Task: estimate the HSE12+SOC result for α-PbO2 (+1% uniaxial strain along [100]).
Answer: computed energy band gap 0.83 eV
In experiments on unstrained PbO2 (β, P42/mnm), the optical gap is 1.7 eV.